Simulation summary

chlorinated rutile TiO2(110), with 2.6 terminal Cl and 2.6 bridging Cl per nm², recoil ejection of Cl from the surface, T = 0 K, cell area A = 1.15 nm², E_recoil = 4.646 eV, outward and ⊥ surface, outermost Cl bound to 1 surface Ti, single trajectory
functional: r²SCAN molecular dynamics
highest force resisting the escape of Cl from the surface: 2.60 eV/Å
height gained by the chlorine atom at the force maximum: 0.59 angstrom
θ_exit (from the surface normal, as the Cl comes clear): 1 °
surface-parallel component of the Cl kinetic energy at escape: 0.00 eV
total kinetic energy of the slab atoms at the moment the Cl comes clear: 0.14 eV
max. displacement in the slab as the Cl gets clear: 0.32 angstrom